compound  space group  theory  volume [Å³ per atom]
AlNiIrCu  R3m, rhombohedral  optB88-vdW  12.9
PbScY  I4/mmm, tetragonal  PET-OMAD-S (machine-learned potential)  26.4